Ta2W (I4/mmm), (001) facet, 14.6 Å film by EAM (force field) => surface energy per unit area 2.45 J/m²
MgVGe (P4/nmm), (100) facet, 9.5 Å film by PBEsol => electronic DOS in a window of about ±0.2 eV centered on the Fermi energy 0.718 states/eV per atom
Cs4Cl3Br (Pm-3m), Se substituting for Br, 1 in 4 by r2SCAN => net μ_spin per cell 1 μB
ordered MoP0.75As1.25 (Cm), neutral O_i center, 36-atom cell, from the pure elements by r2SCAN => formation energy -1.09 eV
trigonal Na3InCl6 (P-31c) by HISS => calculated largest gap near EF 6.231 eV, calculated gap between the highest occupied and lowest unoccupied levels 6.231 eV
Sc2Co3Si (P63/mmc), (10-10) facet, 4.3 Å film by HISS => net spin moment 0.78 μB per atom
CdZn5S3Se3 (Cm), neutral S_Se center (site 3 of 3), 36-atom cell, from the pure elements by HSE06 => formation energy -0.15 eV
Ru5RhPt2 (P3m1), (11-20) facet, 5.4 Å film by HSE06 (remark: doubtful: it includes the strain energy of another functional's geometry) => surface energy per unit area 3.06 J/m²
PdAu3In2 (C2/m), (100) facet, 17.8 Å film by BEEF-vdW => work function Φ 4.56 eV
RbNa2TaSe4 (I-42m), (100) facet, 11.3 Å film by HSE06 => calculated band gap Eg 2.79 eV
TiRh2 (Pnma), (100) surface, 10.5 Å film by r2SCAN => work function Φ 4.17 eV
CaMg2Pt (Pnma) by PBEsol => electronic DOS in a window of about ±0.4 eV centered on the Fermi energy 0.476 states/eV per atom
HfTiNbN3 (P3m1) by SevenNet-0 (machine-learned potential) => C44 137.3 GPa, Hill-averaged Poisson ratio 0.360, polycrystalline longitudinal elastic wave velocity vl 6.548 km s⁻¹, vt (polycrystal) 3.066 km s⁻¹, elastic Debye temperature θD 464.9 K
NbFe4Pt5 (P4/mmm) by HSE06 => calculated band gap Eg 0.00 eV
V5Si (Cmmm), (010) facet, 12.2 Å film by r2SCAN+D3(BJ)-ATM => electronic DOS in a window of about ±0.2 eV centered on the Fermi energy 1.063 states/eV per atom
SnSb4Se7 (P21/m), In substituting for Sn, 1 in 4 by r2SCAN+rVV10 => unit-cell parameter a 11.64 Å, b-axis lattice constant 4.011 Å, cell parameter along the c axis 14.72 Å, mean dopant–neighbour distance over the 3 closest atoms 2.828 Å, lattice volume change on a per-atom basis -0.543 %